Computed values

Compound  Space group  observed  Method  Remark  Result
silver gallium sulfide  #140  AgGaS2 (chalcopyrite, I-42d): refractive index = 2.4  SCAN  doubtful  real part of the complex refractive index at 589 nm 2.944; optical extinction coefficient at a wavelength of 589 nm 0.052
Ta  Im-3m  refractive index = 2.05 (at 579 nm)  DFT-PBEsol  doubtful: two programs disagree under PBEsol  real part of the complex refractive index at 589 nm 2.006; optical extinction coefficient at a wavelength of 589 nm 2.407; optical extinction coefficient at a wavelength of 193 nm 3.259
Ag2SbAsSe2  Pmn21  -  DFT-PBEsol  doubtful  real part of the complex refractive index at 589 nm 3.488
Cd₈SeTe₇  #25  -  TASK  doubtful  real part of the complex refractive index at 589 nm 2.733; real part of the complex refractive index at 193 nm 1.748; optical extinction coefficient at a wavelength of 193 nm 1.676